Computed values

crystal	space group	system	method	remark	result
amorphous InGaZnO4 (cooled at 3 K/ps)	-	Zn atom (bonded to 4 O; 3.20 Å from the defect) at an O vacancy holding one H (charge +1; as H on metal; the missing O was bonded to 2 In and 1 Ga; nearest metals Ga at 1.8 Å, In at 2.0 Å, In at 2.4 Å, Zn at 3.2 Å and Zn at 3.3 Å)	r²SCAN	such values missed their lab check; a learned potential made the glass	zinc-67 quadrupolar coupling C_Q 23.0 MHz; η$_{Q}$ 0.62
Si-I	-	interstitial Au, in the q = +1 charge state	GGA-PBEsol	from a small supercell, whose images affect the defect strongly; rough, as an atom is too loosely held to be harmonic	minimum principal value of the onsite force-constant tensor Φ$_{ii}$ of the gold atom 0.8 eV/Å²; on-site IFC of Au (intermediate axis) 11.5 eV/Å²; on-site force constant of Au along the stiffest direction 11.5 eV/Å²
monoclinic HfO$_{2}$	-	Mg–H complex (Mg$_{\mathrm{Hf}}$–H$_{\mathrm{i}}$), charge 0, spin 1/2, about C1 symmetry, nucleus: O with 1 H at 1.69 Å, 2 Hf at 2.06 to 2.10 Å and 1 Mg at 2.11 Å, 2.7 Å from the atom with the most spin	PBEsol on HSE06 geometries	this charge is never the stable one	isotropic part of the ¹⁷O hyperfine tensor -5.93 MHz; A$_{dip}$(¹⁷O) (A∥ = A$_{iso}$ + 2A_dip) -7.45 MHz; ¹⁷O NQCC 1.16 MHz; ∫(ρ↑ − ρ↓) dV over the atom's Voronoi cell 0.046 electrons
pristine ruthenium (0001) substrate	-	N atom (in C2H6N; bonded to 2 C, and to 2 Ru of the surface) of the adsorbed product of the step Hf(NMe2)4 → Hf(NMe2)3* + NMe2*, adsorbed at a surface density of 0.99 × 10¹⁴ per cm²	RPBE ΔSCF on r²SCAN+rVV10 geometries	not checked against measurements; the product may have lower forms	N 1s core-level shift (CLS) referenced to N with 2 C and one Hf as neighbors in the free Hf(NMe2)4 molecule, with the adsorbate-free substrate's work function added 0.45 eV
rearranged model of OH-containing a-Al$_{2}$O$_{3}$ with HCl adsorbed at an areal density of 7.2 nm⁻²	-	1.11 nm² supercell	r²SCAN+rVV10	a rebuilt layer, which a real surface needn't reach; one patch of a glass that a learned potential made	mean Bader charge before the modification, lifted surface Al bonded to 3 Cl of the added atoms 2.57 e; final mean Bader charge on lifted surface Al with 3 bonds to added Cl 2.50 e; Al–O bond length before modification, averaged over the intact back bonds of raised surface Al bonded to 3 added Cl 1.832 Å; mean interatomic distance r(Al–O) in the modified structure for intact back bonds of outward-displaced surface Al coordinated by 3 added Cl 1.787 Å
am-SiO$_{2}$ with a surface OH concentration of 4.1 per nm²	-	O atom (in CH3O3S; bonded to S, and to Si of the surface) of the adsorbed product of the step OH* + MeSO3H → O3SMe* + H2O, adsorbed at a surface density of 0.69 × 10¹⁴ per cm²	r²SCAN+rVV10	one small patch, and a learned potential made the glass; the surface is metastable, as it has a lower form; the product may have lower forms	d(O–S) 1.58 Å; bond length between adsorbate O and surface Si 1.67 Å; vertical distance above the highest heavy atom of the adsorbate-free surface -0.3 Å
the reaction MoO(C2H5)Cl3* → MoO(C2H4)Cl3* + H* on Mo(110)	-	-	RPBE//rev-vdW-DF2	this method puts whole depositions too far uphill	ΔE$_{rxn}$ (species adsorbed separately) -0.70 eV
gas-phase dissociative electron attachment e⁻ + MoCl(NCMe)2 → MoCl(NCMe)⁻ + MeCN	-	NCMe: acetonitrile	ωB97M-V//ωB97X-D3(BJ)	not checked against measurements; spin-contaminated	thermochemical threshold at 0 K -0.35 eV
N substituting for one Pt atom at a depth of 4.6 Å in Pt(111)	-	relaxed N position: off-site	rev-vdW-DF2	this method missed its lab check on pure metals	energy change on replacing one platinum atom with nitrogen drawn from gaseous NH$_{3}$ less 3/2 H$_{2}$, the removed atom going to solid platinum 3.31 eV
2H-AlN	-	Ge substitutional on N, charge +2, spin 3/2, about C3v symmetry, nucleus: Al with 4 N at 1.85 to 1.94 Å and 1 Al at 2.61 Å, 4.63 Å from the atom with the most spin, mean of 3 alike	PBEsol on HSE06 geometries	-	∫(ρ↑ − ρ↓) dV over the atom's Voronoi cell 0.011 electrons
rupture of the Si–N bond of Si(OH)$_{3}$-NHSiH$_{3}$ (a molecular model of silicon nitride) by the OH⁻ anion together with the N(CH$_{3}$)$_{4}$⁺ cation in water	-	reactants plus 3 explicit H2O, preformed etchant complex conc. 1 M, associative mechanism	r²SCAN-D4/SMD//B3LYP-D4	this method missed its lab check; the change with temperature is unreliable; ωB97M-V's Si-N barriers are far below those from measured etch rates	log10(k$_{Eyring}$/s⁻¹) per bond at 80 °C with 1 mol/L pre-associated etchant 4.4
W	Im-3m	under a constant hydrostatic tension of 2 GPa, in shear on (112) along [-1-11], other stresses relaxed, stress and strain counted from the hydrostatic state	GGA-PBEsol	not checked against measurements	theoretical strength in shear τ$_{th}$ (first local maximum of the Cauchy stress) 18.0 GPa; shear strain (engineering) at peak stress 17.5 %
Hf(OEt)4 adsorbed on 4H-SiC(0001), with one OH on each top Si atom	-	coverage 0.56 per nm², reacted: HfC8H21O4 (with H from the surface, on O)	HSE06-D3//r²SCAN+rVV10	not checked against measurements; an idealized termination; counts from the monomer, though the vapour can be largely dimers; other products may be lower	reactive chemisorption energy, gas-phase reference (negative = exothermic) -1.83 eV
the gas-phase reaction TeH(tBu) → Te + isobutane	-	-	transition-state theory on CCSD(T)//PBE0-D3(BJ)	not checked against measurements; the products need a change of spin	base-10 logarithm of the high-pressure limiting rate constant (in s⁻¹) at 200 °C -4.7; base-10 logarithm of the high-pressure limiting rate constant (in s⁻¹) at 300 °C -1.6; base-10 logarithm of the high-pressure limiting rate constant (in s⁻¹) at 400 °C 0.6
gaseous ZrCpMe3	-	name: (cyclopentadienyl)trimethylzirconium	binary-encounter-Bethe (BEB) theory on Hartree-Fock orbitals with an ωB97M-V threshold	not checked against measurements; Hartree-Fock's electronic state may differ from DFT's	total ionization cross section at an incident electron energy of 70 eV 24.3 Å²; total ionization cross section at an incident electron energy of 100 eV 23.5 Å²; total ionization cross section at an incident electron energy of 200 eV 18.5 Å²; total ionization cross section at an incident electron energy of 500 eV 10.8 Å²; total ionization cross section at an incident electron energy of 1000 eV 6.51 Å²
the gas-phase dissociative electron attachment e⁻ + Al(CF3)Cl → Al(CF3) + Cl⁻	-	-	r²SCAN-D4//ωB97X-D3(BJ)	not checked against measurements	thermochemical threshold at 0 K 0.20 eV